DFT results

1. amorphous Ga-Zn mixed oxide with a molar Ga-to-Zn ratio of 2:1, O atom (neighbours Ga at 1.86 Å (which has 4 O), Ga at 1.89 Å (4 O), Ga at 2.00 Å (4 O); 2.62 Å from the defect) at an O vacancy (charge +1; the missing O was bonded to 2 Ga and 1 Zn; nearest metals Ga at 1.6 Å, Zn at 1.8 Å, Ga at 3.1 Å, Zn at 3.3 Å and Ga at 3.5 Å): r²SCAN (remark: not checked against measurements; a learned potential made the glass; this form is never the stable one in HSE06) isotropic ¹⁷O hyperfine constant a<sub>iso</sub> -86.0 MHz, smallest-magnitude principal value of the ¹⁷O hyperfine tensor -79.0 MHz, intermediate-magnitude principal value of the ¹⁷O hyperfine tensor -79.0 MHz, ¹⁷O hyperfine coupling A<sub>zz</sub> (largest-magnitude principal value) -99.0 MHz
2. amorphous InGaZnO4 of low density (5.53 g/cm³), O atom (neighbours Ga at 1.83 Å (which has 4 O), Ga at 1.83 Å (2 O), Zn at 2.00 Å (4 O); 2.89 Å from the defect) at an O vacancy holding one H (charge 0; as H on metal; the missing O was bonded to 1 Ga and 2 Zn; nearest metals Zn at 1.6 Å, Zn at 1.8 Å, Ga at 2.2 Å, Zn at 3.3 Å and Ga at 3.3 Å): HSE06 on r2SCAN geometries (remark: not checked against measurements; a learned potential made the glass; this form is never the stable one in HSE06) isotropic ¹⁷O hyperfine constant a<sub>iso</sub> -41.9 MHz, smallest-magnitude principal value of the ¹⁷O hyperfine tensor -27.6 MHz, intermediate-magnitude principal value of the ¹⁷O hyperfine tensor -27.8 MHz, ¹⁷O hyperfine coupling A<sub>zz</sub> (largest-magnitude principal value) -70.2 MHz